We ran LDA on Fe₃CoRh₄As₈ (Cm, No. 8) (remark: doubtful: it includes the strain energy of another functional's geometry) and found that its energy of mixing from CoRhAs2 and FeRhAs2 in the Pmn21 structure is -6.703 meV/atom.
When a Pt₄Ni₃Sn(100) slab (I4/mmm, No. 139) (7.8 Å film) is calculated with SevenNet-0 (machine-learned potential), the surface energy is 1.5 J/m2.
We ran HSE on a neutral vacancy on the Ca sublattice (V(Ca)) (6-fold site) in Ca₂RhGeSn (C2/m, No. 12) (30-atom cell, from the pure elements) (remark: doubtful: it includes the strain energy of another functional's geometry) and found that its defect formation energy is 2.5 eV.
When a neutral vacancy on the Te sublattice (V(Te)) (site 3 of 3) in MgCd₃SeTe₃ (R3m, No. 160) (32-atom cell, from the pure elements) is calculated with MACE-MPA-0+D3(BJ) (machine-learned potential), the defect formation energy is 2.2 eV.
We ran r²SCAN on Pd-site Co (Co(Pd)) in Sc₃Pd₂Ni (P4/mmm, No. 123) (1 in 8) and found that its lattice constant a is 3.219 Å, its lattice constant c is 9.766 Å, its mean distance from the doped site to its 8 nearest neighbours is 2.779 Å and its change in volume per atom is -1.346 %.
We ran HSEsol on Li substituting for Cu (site 1 of 2) in BaCu3O4 (Cmmm) (16.7% Li) (remark: doubtful: the k-mesh, or the interpolation on it, may be too coarse) and found that its theoretical gap between filled and empty levels is 0.000 eV.
When Ca6GaAl (I4/mmm) is calculated with MACE-MPA-0 (machine-learned potential), the lowest optical phonon at the zone centre (negative if imaginary) is 50.04 cm⁻¹.
We ran r2SCAN+SOC on SrLaAuIn (F-43m, No. 216) and found that its density of states within about 0.4 eV of the Fermi level is 0.633 states/eV per atom.
When undoped ZnS (2H, P63mc) is measured, the band gap is 3.91 eV (2 K, gap at Gamma). When Zn-site Be (Be(Zn)) in wurtzite ZnS (1 in 18) is calculated with evGW0@PBEsol, the theoretical widest gap near the Fermi level is 3.472 eV and the theoretical gap between filled and empty levels is 3.472 eV.
When neutral interstitial H (Hᵢ) in Nb₂Mo₃ (P4/mmm, No. 123) (40-atom cell, Mo-rich) is calculated with r2SCAN+rVV10 (remark: doubtful: it includes the strain energy of another functional's geometry), the defect formation energy is -0.2 eV.
We ran optB88-vdW on SrPb₂Te₃ (C2/m, No. 12) and found that its theoretical widest gap near the Fermi level is 1.305 eV and its theoretical gap between filled and empty levels is 1.305 eV.
Experimentally, CdAs2 (I4122) has a band gap of 1.0 eV (approximate value, crystalline). We ran HSE on CdAs₂ (I4₁22, No. 98) and found that its theoretical widest gap near the Fermi level is 0.928 eV and its theoretical gap between filled and empty levels is 0.928 eV.